At the optB88-vdW level, Ta3NbW2Zn2 [I4mm] (remark: doubtful: it includes the strain energy of another functional's geometry) shows an energy of mixing from Nb2WZn and Ta2WZn in the P4/mmm structure of 0.353 meV/atom.